DFT results

compound  symmetry  theory  result
MgPt4Cu3  Pmma, No. 51  r2SCAN  interband ε2 (0.5 eV) 74; interband ε2 (0.75 eV) 52; interband ε2 (1 eV) 37; interband ε2 (1.25 eV) 28; interband ε2 (1.5 eV) 25; interband ε2 (2 eV) 19
Ba2Pd4ZnGa3  P-4m2  r2SCAN  interband ε2 (3 eV) 6.6; interband ε2 (5 eV) 4.7
Rh2MoO6  P42/mnm, No. 136  r2SCAN  interband ε2 (0.5 eV) 1.8; interband ε2 (0.75 eV) 2.3; interband ε2 (1 eV) 3.7; interband ε2 (1.25 eV) 7.5; interband ε2 (1.5 eV) 16; interband ε2 (2 eV) 16
CaCu2P4  Fddd, No. 70  r2SCAN  interband ε2 (0.5 eV) 8.2; interband ε2 (0.75 eV) 6.4; interband ε2 (1 eV) 5.4; interband ε2 (1.25 eV) 5.4; interband ε2 (1.5 eV) 5.6; interband ε2 (2 eV) 7.2
Pd3CuZn4  P4/mmm, No. 123  r2SCAN  interband ε2 (3 eV) 7.7; interband ε2 (5 eV) 8.2
Ba2Au3Ge  Pmm2, No. 25  r2SCAN  interband ε2 (3 eV) 5.0; interband ε2 (5 eV) 7.0
Ca2Zn2Ge  C2/m  r2SCAN  interband ε2 (0.5 eV) 43; interband ε2 (0.75 eV) 27; interband ε2 (1 eV) 20; interband ε2 (1.25 eV) 15; interband ε2 (1.5 eV) 18; interband ε2 (2 eV) 16
YPTe  Pnma  r2SCAN  interband ε2 (3 eV) 15; interband ε2 (5 eV) 12
Ag6AuIn2  C2/m, No. 12  r2SCAN  interband ε2 (0.5 eV) 116; interband ε2 (0.75 eV) 39; interband ε2 (1 eV) 20; interband ε2 (1.25 eV) 13; interband ε2 (1.5 eV) 10; interband ε2 (2 eV) 10
Mg8RuAg2  C2/m, No. 12  r2SCAN  interband ε2 (0.5 eV) 81; interband ε2 (0.75 eV) 69; interband ε2 (1 eV) 48; interband ε2 (1.25 eV) 33; interband ε2 (1.5 eV) 26; interband ε2 (2 eV) 19
Y3PtO  Cmcm, No. 63  r2SCAN  interband ε2 (3 eV) 5.2; interband ε2 (5 eV) 6.8
Hf3Ni2Zn9  Immm, No. 71  r2SCAN  interband ε2 (3 eV) 13; interband ε2 (5 eV) 10